Calculated properties

We ran r²SCAN+rVV10 on Br12 Cs3 Li2 Tl3 (space group P-4m2, no. 115) and found that its magnetic moment is 0.00 μB per atom. When Bi1 F8 Sb1 (space group P2_1/m, no. 11) is calculated with r²SCAN+D4, the density is 5.52 g/cm³ and the energy above competing phases is -32 meV/atom.